Computed values

crystal	symmetry	case	method	result
Hf₄Ru₃Ir	-	(100)-oriented film, ≈11-Å-thick layer, film plane {110} in the underlying cubic frame, outermost Ru exchanged for Pt	HSE	theoretical band-gap energy 0.00 eV
La₃IrNi₂Zn₃	P6̄2m, No. 189	-	PBEsol+DMFT	largest long-lived d-shell local moment in the paramagnetic state 0.027 μB; highest instantaneous on-site magnetic moment of the d electrons 0.980 μB; mass enhancement m*/m 1.060
La₂Ir₂Al₂Ga	C2/m, No. 12	-	vdW-DF3-opt1	atomic volume 20.5 A^3/atom
Zr₃Ni₂Si₄	C2/m, No. 12	-	r²SCAN	length of lattice vector a 9.689 Å; lattice constant b 3.919 Å; unit-cell edge length c 7.670 Å